Calculated properties

crystal & symmetry & system & functional & remark & result \\
\hline
ordered LiTa0.5Nb0.5O2 & P-3m1 & 2 + 2 superlattice & PET-OMat-S+D3(BJ) (machine-learned potential) & - & bulk modulus B 164 GPa \\
ordered Cd0.25Zn0.75S0.75Te0.25 & P3m1 & +0.75% uniaxial strain along [1-100] & PBEsol & - & lowest ω_opt(Γ) (< 0 if imaginary) 37.04 1/cm \\
Sn3Si4C3 & R3m & +3% biaxial strain in the (0001) plane & r2SCAN+SOC & - & average in-plane stress (tensile positive) 5.272 GPa \\
S2 Sn1 Te2 Ti1 & P3m1 & - & rVV10 & - & lowest ω_opt(Γ) (< 0 if imaginary) 23.39 1/cm \\
ordered Zn0.75Hg0.25S & P-43m & - & ωB97X & doubtful: it includes the strain energy of another functional's geometry & ΔH_mix relative to ZnS (F-43m) and HgS (F-43m) 16.95 meV/atom \\
O2 Sr1 & C2/c & -1.5% biaxial strain in the (001) plane & HSE06+BSE & - & binding energy of the lowest Q = 0 exciton 2.464 eV; lowest dipole-allowed exciton energy 4.697 eV; n_BSE(589 nm) 1.839 \\
Al2 C2 Ca1 & P-3m1 & - & r2SCAN & - & direction-averaged hole mass m_h (harmonic mean) 0.475 m_0 \\
Au1 In2 Pd1 & P-3m1 & - & r2SCAN & - & average volume per atom 21 A^3/atom \\
C2 Mo3 Sn2 Ti1 & P3m1 & - & PET-OMAD-S (machine-learned potential) & - & VRH shear modulus G 65.22 GPa; Young's modulus (Voigt–Reuss–Hill average) 172.4 GPa; C11 239.8 GPa; C12 115.1 GPa; C13 126.3 GPa; C33 237.5 GPa \\
Mo5WH6 & P-62m & - & r2SCAN-L & - & average volume per atom 9 A^3/atom \\
ordered RuGe0.25Si0.75 & R3 & - & BEEF-vdW & - & VRH shear modulus G 96.80 GPa; Young's modulus (Voigt–Reuss–Hill average) 249.2 GPa; C11 342.4 GPa; C12 133.9 GPa; C13 112.0 GPa \\
ordered Ba0.5Sr0.5AlGaO4 & P-3 & - & WC & - & average volume per atom 14 A^3/atom \\